First-principles data

SevenNet-0 (machine-learned potential) run on Ag3NiCu2Sn2 in Amm2 finished: formation energy per atom = 0.05 eV atom⁻¹
PET-OMat-S (machine-learned potential) run on HfTiVN3 in #156 finished: Voigt–Reuss–Hill shear modulus = 136.9 GPa, Young's modulus (Voigt–Reuss–Hill average) = 344.6 GPa, elastic modulus C11 = 390.5 GPa, elastic modulus C12 = 131.1 GPa, elastic modulus C13 = 172.8 GPa, elastic modulus C33 = 412.0 GPa